Calculated properties

- tetragonal Co3BeAl2 (P4/mmm, no. 123): r2SCAN magnetic moment 0.00 μB/atom